BaPd3Al5 (space group No. 63) by r²SCAN -> mean Bader basin volume (Ba) 26.7 Å³, mean Bader basin volume (Pd) 31.6 Å³, mean Bader basin volume (Al) 10.6 Å³